Simulation summary

HSE06 with spin-orbit coupling where it matters, averaged at 300 K gives tetragonal SnZn2As2I2 (space group P-4m2) a HSE06 mean hole effective mass m_h* of 0.84 mₑ. HSE06 with spin-orbit coupling where it matters, averaged at 300 K, over all directions gives Tl2SrTe2 (space group P4/nmm) a HSE06 mean hole effective mass m_h* of 0.29 mₑ. HSE06 with spin-orbit coupling where it matters, averaged at 300 K predicts that orthorhombic SnIn2ZnN4 (space group Pmn2_1) (carriers: holes) has a HSE06 mean hole effective mass m_h* of 1.48 mₑ. HSE06 with spin-orbit coupling where it matters, averaged at 300 K, over all directions predicts that hexagonal Cr7Au3O12 (space group P6_3/mcm) (carriers: holes) (remark: without spin-orbit coupling) has a HSE06 mean hole effective mass m_h* of 0.62 mₑ. HSE06 with spin-orbit coupling where it matters, averaged at 300 K, over all directions gives rhombohedral TlLiS (space group R-3m) a HSE06 mean hole effective mass m_h* of 0.48 mₑ. HSE06 with spin-orbit coupling where it matters, averaged at 300 K gives TlPbF3 (space group R3m) a HSE06 mean hole effective mass m_h* of 1.86 mₑ. HSE06 with spin-orbit coupling where it matters, averaged at 300 K, over all directions gives hexagonal MoWS4 (space group P-6m2) a HSE06 mean hole effective mass m_h* of 0.67 mₑ. HSE06 with spin-orbit coupling where it matters, averaged at 300 K, over all directions predicts that rhombohedral Ag8SF6 (space group R-3) has a HSE06 mean hole effective mass m_h* of 1.65 mₑ.